First-principles data

- tetragonal Mg2AgGaS4 (space group #121), (100) face, 5.7 Å thick film: DFT-PBEsol γ_surf 0.85 J m-2
- monoclinic CdSnZnO3 (space group #11), (010) face, 4.4 Å thick film: TM (remark: doubtful: it includes the strain energy of another functional's geometry) γ_surf 0.73 J m-2
- FeCo3Ga2 (space group P4/mmm), (101) surface, 5.4 Å film: PET-OMat-S (machine-learned potential) γ_surf 2.22 J m-2
- orthorhombic UReB4 (space group #65), (010) face, 13.9 Å thick film: MS1 (remark: doubtful: it includes the strain energy of another functional's geometry) γ_surf 2.84 J m-2
- Ba2AgCu (space group P21/m), (010) surface, 6.9 Å film: DFT-r2SCAN γ_surf 0.48 J m-2
- IrCo2Pt (space group R-3m), (10-10) surface, 7.6 Å film: DFT-r2SCAN γ_surf 2.26 J m-2
- cubic Ta (space group #229), (311) face, 6.4 Å thick film: ADP (force field) γ_surf 3.18 J m-2 [experimental value: Ta (Im-3m): mean surface energy 2.5 J/m² (at the melting point)]
- WMoRu6 (space group P-3m1), (10-10) surface, 9.4 Å film: DFT-r2SCAN γ_surf 3.01 J m-2
- tetragonal Y4ZnAl (space group #123), (101) face, 10.1 Å thick film: mBEEF (remark: doubtful: it includes the strain energy of another functional's geometry) γ_surf 1.27 J m-2
- orthorhombic HfNb2Sb (space group #63), (001) face, 7.1 Å thick film: r²SCAN+SOC (remark: doubtful: it includes the strain energy of another functional's geometry) γ_surf 1.92 J m-2
- hexagonal Ti3Ir2Ge3 (space group #189), (10-10) face, 12.2 Å thick film: SOGGA (remark: doubtful: it includes the strain energy of another functional's geometry) γ_surf 2.38 J m-2
- trigonal ordered Mg0.25Cd0.75Se0.25Te0.75 (space group #156), (11-20) face, 11.3 Å thick film: DFT (LDA) (remark: doubtful: it includes the strain energy of another functional's geometry) γ_surf 0.36 J m-2
- orthorhombic V2TiO5 (space group #63), (001) face, 4.9 Å thick film: DFT-r2SCAN γ_surf 1.29 J m-2
- rhombohedral SrIrZn2 (space group #166), (11-20) face, 8.6 Å thick film: MS-B86bl (remark: doubtful: it includes the strain energy of another functional's geometry) γ_surf 1.02 J m-2
- monoclinic MgSnSi2O6 (space group #15), (001) face, 10.3 Å thick film: DFT-PBEsol γ_surf 0.71 J m-2
- orthorhombic TcP3 (space group #62), (010) face, 6.1 Å thick film: DFT-r2SCAN γ_surf 1.59 J m-2